Simulation summary

Task: estimate the r2SCAN+rVV10 result for scandium incorporated on the magnesium sublattice in ordered Mg0.5Zn0.5Se (#115) (ordered alloy).
Answer: Bader charge of the Sc atom in charge state +1 1.80 e

Q: What does r2SCAN+rVV10 give for a top Sc atom (originally bonded to 5 O) carrying 3 OCH3 (the surface has 3 H on its O atoms) on clean Sc2O3(111) surface of the bixbyite phase (1.67 nm² supercell)?
A: The Bader partial charge on the scandium atom is 2.08 e, the sum of the Bader charges of the ligands is -2.29 e, the Δz(Sc), outward positive is -0.07 angstrom, the shortest Sc-surface bond distance, d_min is 1.94 angstrom and the no. of Sc-surface bonds left is 2.

Task: estimate the r2SCAN+rVV10 result for Sc on Bi's site in rhombohedral Bi2Te3 (R-3m).
Answer: Bader charge of the Sc atom in charge state 0 1.70 e

Q: What does DFT-r2SCAN give for scandium incorporated on the gallium sublattice in zinc-blende GaP (#216)?
A: The Bader charge of the Sc atom in charge state 0 is 1.71 e.